Simulation summary

## FeAs4 [C2/m]
r2SCAN meta-GGA results
lattice constant a: 10.29 angstrom
b: 3.754 angstrom
c-axis lattice parameter: 4.954 angstrom
calculated density: 6.522 g cm⁻³
average nearest-neighbour interatomic distance: 2.346 angstrom
angle between the a and c axes of the conventional cell: 108.9 °

## Hf2Ti4SiGeO16 [Immm]
PBEsol0 results
median photon energy of the optical transitions: 9.302 eV

## rock-salt YSb [Fm-3m], (001) surface, 12.2 Å film
r2SCAN meta-GGA results
remark: doubtful
workfunction: 4.1 eV

## Sc2Rh4Pt2B (101) surface [I4/mmm], 13.8 Å film
SevenNet-0 (machine-learned potential) results
surface energy γ: 1.4 J m-2